Simulation summary

We ran MS0 on wurtzite MgTe (-4.5% [11-20] uniaxial strain, lateral dimensions fixed) and found that its harmonic mean of the directional hole effective masses is 0.553 m₀, its strain energy is 13.15 meV per atom and its applied uniaxial stress (σ > 0 for tension) is -2.813 GPa.
We ran DFT-r2SCAN on Bi2SnBa (space group Cmcm, #63) and found that its formation enthalpy is -0.47 eV atom⁻¹.
When Zn3Cd4MgTe8 (space group P3m1, #156) is calculated with DFT (LDA), the harmonic mean of the directional hole effective masses is 0.203 m₀.
We ran HSE06+BSE on Bi2SO5 (space group P1, #1) (pressure: 7.5 GPa) and found that its ground-state direct-exciton binding energy is 0.351 eV, its photon energy of the first optically allowed exciton resonance is 3.741 eV and its index of refraction at 589 nm (excitons included) is 2.485.
When OsTa3 (space group Pm-3n, #223) is calculated with DFT-PBEsol, the K0 is 268 GPa.
When Cr2ScGe2 (space group I4/mmm, #139) is calculated with DFT-HSE06, the electronic DOS in a window of about ±0.2 eV centered on the Fermi energy is 0.256 states/eV per atom and the highest spin moment of any atom is 3.585 Bohr magnetons.
We ran HSE06+BSE on SnCa2O4 (space group Pbam, #55) ((010) plane strained biaxially by +3%) and found that its index of refraction at 589 nm (excitons included) is 2.005.
We ran PET-OMat-S (machine-learned potential) on Ga2Hf3 (space group P4/mbm, #127) and found that its stiffness matrix element C44 is 98.12 GPa, its Poisson's ratio (Voigt–Reuss–Hill average) is 0.271, its speed of sound (longitudinal, polycrystalline) is 4.267 km/s, its polycrystalline shear wave velocity is 2.391 km/s and its Debye temperature derived from elastic moduli is 294.9 K.